First-principles data

Within DFT (PBE), a P_S center (site 1 of 3) in trigonal WReS3Se (P3m1, trigonal) (16.7% P doping) is found to have a density of states N(E) averaged over approximately EF ± 0.4 eV of 0.245 states/eV per atom.

PdNiSi (P-62m) was studied in DFT (PBE), where its density of states N(E) averaged over approximately EF ± 0.4 eV equals 0.234 states/eV per atom.

Within DFT (r2SCAN), a P_B center in B27-titanium monoboride (1 out of 16) is found to have a density of states N(E) averaged over approximately EF ± 0.4 eV of 0.464 states/eV per atom.

A Vac_O[0] center in cubic Cr2VO4 (Fd-3m, cubic) (supercell size: 28 atoms) was studied in DFT (r2SCAN), where its density of states N(E) averaged over approximately EF ± 0.4 eV equals 0.336 states/eV per atom, its electron spin polarization in an energy window around EF equals 83.41 %, its total spin moment ms of the cell equals 36 Bohr magnetons and its largest local magnetic moment (spin contribution) equals 3.218 Bohr magnetons.